{"compound": "amorphous HfO2 with 6.7 OH per nm²", "system": "surface Hf atom (bonded to 6 O and H; 3.3 Å below the adsorbate-free surface's top heavy atom) beside intact adsorbed SiHMe3, coverage 0.84 per nm²", "method": "r²SCAN ΔSCF on r²SCAN+rVV10 geometries", "remark": "its lab check passed, but had no case like this; one small patch, and a learned potential made the glass; less sure for a transition metal in a compound", "Hf 4f7/2 BE shift from the substrate signal [eV]": 0.21, "initial-state contribution to the Hf 4f7/2 core-level shift relative to the substrate peak [eV]": 0.17, "ΔBE_final(Hf 4f7/2) vs. substrate peak [eV]": 0.04}